DFT results

cobalt [P6_3/mmc], cleavage along a (0001) plane doped with Ni at Co sites, 4.78 Ni atoms/nm² (1 per 4 primitive surface cells), charge-neutral supercell, cleaved between atomic layers 1.98 Å apart / GGA-PBEsol (remark: not checked against measurements) / change in work of separation per Ni solute atom vs. the undoped crystal, without surface relaxation -0.08 eV / theoretical cohesive strength for rigid-block separation 35.9 GPa / relative change in maximum cleavage stress compared with the pristine crystal -1.2 %